Calculated properties

When AsBO$_{8}$Zr$_{2}$ (I$\bar{4}$m2) is calculated with r²SCAN, the calculated band gap E$_{g}$ is 3.79 eV.
We ran HSE06 on BeSiN2 (R3m) and found that its calculated band gap E$_{g}$ is 3.18 eV.
When IrLaSSe$_{2}$ (Pnma) is calculated with HSE06+D3, the calculated band gap E$_{g}$ is 1.36 eV.
When CaMo2O7 (P21) is calculated with HSE06, the calculated band gap E$_{g}$ is 5.29 eV.
When spinel CdIn$_{2}$Se$_{4}$ is calculated with r2SCAN+rVV10, the calculated band gap E$_{g}$ is 0.79 eV. When CdIn2Se4 (α, P-42m) is measured, the band gap is 1.55 eV (indirect, photoconductivity).
When BeS (P6$_{3}$mc) is calculated with HSE06, the calculated band gap E$_{g}$ is 4.58 eV. When BeS (F-43m) is measured, the band gap is 5.5 eV.
When Al$_{3}$As$_{7}$O$_{18}$ (P$\bar{4}$3n) is calculated with HSE06, the calculated band gap E$_{g}$ is 5.23 eV.
When BiCaTe$_{4}$ (P$\bar{3}$m1) is calculated with r²SCAN, the calculated band gap E$_{g}$ is 0.80 eV.
When Zr3AlSi2N (Fd-3m) is calculated with r²SCAN, the calculated band gap E$_{g}$ is 0.00 eV.
We ran G0W0 with spin-orbit coupling on As$_{4}$Ga$_{4}$HgTe (P1) and found that its calculated band gap E$_{g}$ is 0.74 eV.
When HgTe$_{2}$Zn (I$\bar{4}$2d) is calculated with HSE06, the calculated band gap E$_{g}$ is 0.96 eV.
We ran HSE06 on CsPrS$_{2}$SeZn (Cmcm) (remark: 4f levels left out) and found that its calculated band gap E$_{g}$ is 3.31 eV.